Simulation summary

compound & method & log10 of the forward rate constant in s⁻¹ (200 °C) & log10 of the forward rate constant in s⁻¹ (300 °C) & log10 of the forward rate constant in s⁻¹ (400 °C) & log10 of the backward rate constant in s⁻¹ (300 °C, per site at unit coverages) \\
\hline
surface reaction CH₂CH_ads → C₂H₂_ads + H_ads on single-crystal Rh(111) & harmonic transition-state theory on RPBE//rev-vdW-DF2 & 10.8 & 11.1 & 11.4 & 7.4 \\